Computed values

Crystal  Symmetry  Functional  Result
Sc₃Co₄Ga₂ intermetallic  C2/m  r2SCAN meta-GGA  average volume of scandium atoms by Bader partitioning 12.0 Å^3; average volume of cobalt atoms by Bader partitioning 17.7 Å^3; average volume of gallium atoms by Bader partitioning 18.7 Å^3
Ta2V3Cu  P63/mmc  r2SCAN meta-GGA  average volume of tantalum atoms by Bader partitioning 17.3 Å^3; average volume of vanadium atoms by Bader partitioning 12.5 Å^3; average volume of copper atoms by Bader partitioning 15.1 Å^3
C₁₄H₁₁NO₂  P1̄  r2SCAN+rVV10  average volume of carbon atoms by Bader partitioning 9.8 Å^3; average volume of hydrogen atoms by Bader partitioning 6.2 Å^3; average volume of oxygen atoms by Bader partitioning 18.1 Å^3; average volume of nitrogen atoms by Bader partitioning 15.2 Å^3
Fe₃Pd₁₂Cu intermetallic  P4/mmm  r2SCAN meta-GGA  average volume of iron atoms by Bader partitioning 10.7 Å^3; average volume of palladium atoms by Bader partitioning 15.5 Å^3; average volume of copper atoms by Bader partitioning 11.5 Å^3
KSrPd₄ intermetallic  F4̄3m  r2SCAN meta-GGA  average volume of potassium atoms by Bader partitioning 16.6 Å^3; average volume of strontium atoms by Bader partitioning 18.0 Å^3; average volume of palladium atoms by Bader partitioning 21.3 Å^3
radium gallium iodide RaGa₂I₈  C2/m  r2SCAN+rVV10  average volume of radium atoms by Bader partitioning 35.7 Å^3; average volume of gallium atoms by Bader partitioning 15.1 Å^3; average volume of iodine atoms by Bader partitioning 50.8 Å^3
W6MoCr  Cmmm  r2SCAN meta-GGA  average volume of tungsten atoms by Bader partitioning 16.2 Å^3; average volume of molybdenum atoms by Bader partitioning 14.8 Å^3; average volume of chromium atoms by Bader partitioning 11.2 Å^3
nickel palladium telluride NiPd₃Te₂  Ibam  r2SCAN meta-GGA  average volume of nickel atoms by Bader partitioning 10.9 Å^3; average volume of palladium atoms by Bader partitioning 17.4 Å^3; average volume of tellurium atoms by Bader partitioning 22.5 Å^3
HfPdZn11  C2/m  r2SCAN meta-GGA  average volume of hafnium atoms by Bader partitioning 16.6 Å^3; average volume of palladium atoms by Bader partitioning 17.6 Å^3; average volume of zinc atoms by Bader partitioning 14.2 Å^3
Sc4HfPd5  P4/mmm  r2SCAN meta-GGA  average volume of scandium atoms by Bader partitioning 11.0 Å^3; average volume of hafnium atoms by Bader partitioning 13.7 Å^3; average volume of palladium atoms by Bader partitioning 24.5 Å^3
Zr₃Zn₂Al₃ intermetallic  Cmcm  r2SCAN meta-GGA  average volume of zirconium atoms by Bader partitioning 16.9 Å^3; average volume of zinc atoms by Bader partitioning 22.6 Å^3; average volume of aluminum atoms by Bader partitioning 16.3 Å^3
ScIr2SiB  I4mm  r2SCAN meta-GGA  average volume of scandium atoms by Bader partitioning 10.3 Å^3; average volume of iridium atoms by Bader partitioning 19.6 Å^3; average volume of silicon atoms by Bader partitioning 10.5 Å^3; average volume of boron atoms by Bader partitioning 9.0 Å^3